Computed values

r2SCAN+U run on Mn3O4 (space group I41/amd, tetragonal) finished: B/G ratio = 2.88, speed of sound (longitudinal) = 6.59 km s⁻¹, shear wave velocity = 3.21 km s⁻¹, Debye-averaged speed of sound = 3.61 km s⁻¹, Debye temperature θD = 479 K, minimum lattice thermal conductivity κ_min = 1.4 W/mK
DFT (r2SCAN) run on C9H12BNO4 (space group P21, monoclinic) finished: r2SCAN band gap before spin-orbit correction = 4.03 eV
r2SCAN shifted to the HSE06 gap run on Na4MoO5 (space group I4, tetragonal) finished: direct absorption edge (α = 1 μm⁻¹) = 4.42 eV, theoretical absorption onset energy minus bandgap = 0.01 eV, direct absorption edge (α = 10 μm⁻¹) = 5.13 eV, direct optical absorption coefficient α at λ = 589 nm = 0.00 per μm, theoretical maximum power conversion efficiency of a 0.5 μm thick solar cell from direct absorption = 0.0 %
r2SCAN+rVV10 run on KGaTe2 (space group C2/c, monoclinic) finished: centroid of the occupied Te 5s PDOS (E_VBM = 0) = -10.39 eV, Te 5p orbital occupancy per atom = 4.6, centroid of the occupied Te 5p PDOS (E_VBM = 0) = -1.67 eV